Crystal, Symmetry, Method, min. optical phonon freq. at Γ (imag. as negative) [cm^-1]
Sc2S2Se, I-4m2, PET-OMAD-S (machine-learned potential), 29.04
LiCuS, P4_2/mmc, r2SCAN, 48.79